Calculated properties

## Sn4Pb2Se5Te [P3m1], neutral Pb_Se (site 2 of 5), 36 atoms per supercell
DFT (r2SCAN) results
mean outward shift of the defect site's first shell of neighbours: 0.058 Å
largest shift of a host atom: 0.329 Å

## astatine [Cmce], two-dimensional crystal, 4 monolayers
HSE06+D3 results
calculated band gap: 1.4 eV

## MgNiN [P4/mmm], (110) surface, 6.6 Å film
DFT (LDA) results
work function: 4.3 eV

## Cr5Ge3C [P6_3/mcm]
PBEsol+DMFT results
largest lasting moment of a d shell in the paramagnet: 0.588 μB
largest instantaneous moment of a d shell: 2.021 μB

## PdY5Te4, (110)-oriented film, ca. 13 Å thick, in the ordered crystal's own setting
DFT (r2SCAN) results
work function: 3.4 eV

## PdO2F2 [P-1]
hybrid DFT (HSE06) results
calculated widest gap near the Fermi level: 2.161 eV
calculated gap between filled and empty levels: 2.161 eV

## Ti4HfS4Se6 [P3m1], Sb_Ti (site 2 of 4), 25% Sb doping
WC results
density of states within about 0.4 eV of the Fermi level: 0.390 states/eV per atom

## Sn4CuAu2 [C2/m]
DFT (r2SCAN) results
density of states within about 0.4 eV of the Fermi level: 0.352 states/eV per atom

## Pd3C [P6_322]
DFT-PBEsol results
volume: 13 Å³/atom

## 2H-CuAlO2 [P63/mmc], Pd substituting for Cu, 1 in 8
hybrid DFT (HSE06) results
calculated widest gap near the Fermi level: 1.103 eV
calculated gap between filled and empty levels: 0.936 eV
net spin moment of the cell: 1 μB
largest spin moment on one atom: 0.443 μB

## SnGe [P63/mmc], (10-11) surface, 10.9 Å film, hydrogen-capped
HSEsol results
remark: doubtful: this k-mesh is coarse for a metal
electron affinity: 3.7 eV

## TaZrC2 [R-3m], neutral B_i, 32 atoms per supercell
hybrid DFT (HSE06) results
density of states within about 0.4 eV of the Fermi level: 0.224 states/eV per atom

## (010) PtRh3Mn surface [P2_1/m], 3.8-Å-thick slab
DFT-PBEsol results
remark: not the ground state
density of states within about 0.2 eV of the Fermi level: 1.627 states/eV per atom
spin polarisation near the Fermi level: 9.37 %
largest spin moment on one atom: 3.788 μB

## InPdPtZr [F-43m], neutral V_Pd, 32 atoms per supercell
DFT (r2SCAN) results
density of states within about 0.4 eV of the Fermi level: 0.563 states/eV per atom

## SnVTi [I4/mmm]
hybrid DFT (HSE06) results
remark: doubtful: it includes the strain energy of another functional's geometry
formation energy: -0.2 eV/atom

## Tl3In2I5 [C2/m]
PET-OMat-S (machine-learned potential) results
formation energy: -0.7 eV/atom

## Mg4Se2IBr3 [Cm]
rVV10 results
remark: doubtful
electron effective mass: 0.40 m_e

## SrGaAlSe4 [P4/nbm]
hybrid DFT (HSE06) results
calculated band gap: 2.8 eV

## PdPtMo, (110)-oriented film, slab thickness of about 11 Å, indexed in the ordered cell, Pd atoms nearest the surface replaced with Ni
SG4 results
work function: 5.0 eV

## Pd2P [Cmc2_1]
hybrid DFT (HSE06) results
remark: doubtful: it includes the strain energy of another functional's geometry
formation energy: -0.6 eV/atom

## Ga3In3Se4Te2 [Cm], two-dimensional crystal, 2 monolayers
HSE06@PBE results
remark: doubtful
electron affinity: 3.9 eV

## (100) In4Hf3 surface [P4/mbm], 15.2-Å-thick slab
DFT (r2SCAN) results
mean distance to the nearest neighbour: 3.016 Å
distance between the film's outermost nuclei: 14.25 Å
shortest distance between two atoms: 2.905 Å

## magnesium fluorotitanate [R-3], Sb_Ti, 1/4 substitution
PET-OMat-S (machine-learned potential) results
substitution energy: 6.5 eV

## CdHgSeTe [P3m1], Cl substituting for Se (site 1 of 3), 1 in 9
PBE0-1/3 results
calculated gap between filled and empty levels: 0.000 eV